Simulation summary

Compound	Space group	System	Functional	Remark	Result
rhombohedral LaFeO₃	-	under 2 GPa	DFT-PBEsol	-	average electron effective mass 1.25 m_0
SrBiCuSe₃	Cmcm	-	PBE+D3(BJ)	-	average electron effective mass 0.25 m_0
HfCrCN	P3m1	-	PET-OMat-S (machine-learned potential)	without LO-TO splitting	maximum zone-center phonon frequency (no LO-TO splitting) 772 cm^-1
CrFeCl₄	Cm	biaxially strained by +2.4% in the (001) plane	DFT-PBE	-	average DOS within approximately ±0.2 eV of the Fermi level 0.586 states/eV per atom; spin polarisation near the Fermi level -62.28 %; largest local spin magnetic moment μ_spin 3.529 Bohr magnetons